Computed values

crystal  case  functional  remark  result
Si(OEt)4 adsorbed on chlorinated monoclinic HfO2(-111), with 2.3 terminal Cl and 6.9 bridging Cl per nm²  coverage 0.76 per nm², intact  HSE06-D3//r2SCAN+rVV10  not checked against measurements  adsorption energy (negative if bound) -0.88 eV
AlMe2Cl adsorbed on amorphous SiO2 with 4.1 OH per nm²  coverage 0.69 per nm², intact  CCSD(T)-corrected RPA+rSE//r2SCAN+rVV10  not checked against measurements; one small patch, and a learned potential made the glass; counts from the monomer, though the vapour can be largely dimers; the surface is metastable, as it has a lower form  adsorption energy (negative if bound) -1.45 eV
XeF2 adsorbed on amorphous Al2O3 with 7.2 OH per nm²  coverage 0.90 per nm², intact  r2SCAN+rVV10  not checked against measurements; one small patch, and a learned potential made the glass; the surface is metastable, as it has a lower form; at best metastable, as a reacted form is lower in r2SCAN+rVV10  adsorption energy (negative if bound) -0.92 eV
NO adsorbed on Si(111), with one H on each top Si atom  coverage 0.87 per nm², intact  RPBE-D3//r2SCAN+rVV10  not checked against measurements; at best metastable, as a reacted form is lower in r2SCAN+rVV10  adsorption energy (negative if bound) -0.09 eV
MoOCl2/Mo(110)  -  r2SCAN+rVV10//rev-vdW-DF2  the same calculation in rev-vdW-DF2 missed its lab check; some starts fell apart, so it may be short-lived  adsorption energy E_ads (negative = bound) -5.24 eV; ΔE_form (ref. Mo(s), HCl(g), H2O(g), H2(g)) -4.28 eV
CoCp2 adsorbed on bare Ru(0001)  coverage 0.99 per nm², intact  rev-vdW-DF2  the same calculation in r2SCAN+rVV10 missed its lab check  adsorption energy (negative if bound) -1.71 eV
CHF3 on an unpassivated rutile TiO2(110) surface  coverage 0.87 per nm², intact  ωB97M-V//r2SCAN+rVV10  not checked against measurements; depends on the slab's thickness  adsorption energy (negative if bound) -0.66 eV